{"formula": "GaGeBr3", "sg": "Cmcm, No. 63", "xc": "r2SCAN+rVV10", "electron band mass [m0]": 0.40}
{"formula": "CaMnZnH6", "sg": "P63/mmc, No. 194", "xc": "r2SCAN meta-GGA", "electron band mass [m0]": 3.20}
{"formula": "CuIrS2", "sg": "C2/m", "xc": "r2SCAN meta-GGA", "electron band mass [m0]": 0.52}
{"formula": "KTaB2O6", "sg": "Pmn21, No. 31", "xc": "r2SCAN meta-GGA", "electron band mass [m0]": 1.30}
{"formula": "marcasite-type RuP2", "sg": "Pnnm", "xc": "r2SCAN meta-GGA", "electron band mass [m0]": 0.72}
{"formula": "MnTiV4O12", "sg": "C2, No. 5", "xc": "r2SCAN+U", "electron band mass [m0]": 2.80}
{"formula": "TaBr5", "sg": "C2/m", "xc": "r2SCAN+rVV10", "electron band mass [m0]": 6.50}
{"formula": "Tl3AcNp2Te6", "sg": "C2/m, No. 12", "xc": "r2SCAN+rVV10", "electron band mass [m0]": 1.20}
{"formula": "Bi2CoMnO6", "sg": "C2/c", "xc": "r2SCAN+U", "electron band mass [m0]": 0.65}
{"formula": "BaBi2O4", "sg": "C2/m, No. 12", "xc": "r2SCAN+rVV10", "electron band mass [m0]": 0.50}
{"formula": "Cs2PtSe2", "sg": "Immm, No. 71", "xc": "r2SCAN+rVV10", "electron band mass [m0]": 1.10}
{"formula": "C8H14O4", "sg": "P21/c", "xc": "r2SCAN+rVV10", "electron band mass [m0]": 4.20}